First-principles data

DFT (LDA) gives monoclinic MgAgScSe3 (space group Cm, No. 8) (remark: doubtful) a harmonic average of the effective mass of holes over crystal directions of 1.378 m0. BEEF-vdW predicts that tetragonal Sc3IrZn2 (space group I4/mmm, No. 139) (ε_biax = -1% in the (001) plane) has an electronic DOS in a window of about ±0.4 eV centered on the Fermi energy of 0.619 states/eV per atom.